1. near-interfacial O vacancy in the Al₂O₃/InAs(001) heterostructure (In-terminated substrate), 3.2 Å into the amorphous Al2O3 from interface 2, the lower cation-terminated (001) face of InAs against Al2O3, at a site bonded to 3 Al: hybrid DFT (HSE06) (remark: one site in one model; this method missed its lab check) isotropic 27Al hyperfine parameter at the most spin-polarized atom in charge state +1 558.9 MHz